DFT results

## rhombohedral CdTlAsSe [R3m]
PET-OMat-S+D3(BJ) (machine-learned potential) results
VRH shear modulus G: 16.08 GPa
modulus of elasticity (Hill average): 43.08 GPa
c11: 71.91 GPa
c12: 34.08 GPa
c13: 28.54 GPa
c33: 75.94 GPa

## La3YO4Br2I2 [I4mm]
r2SCAN+D3(BJ)-ATM results
heat of formation: -3.29 eV atom⁻¹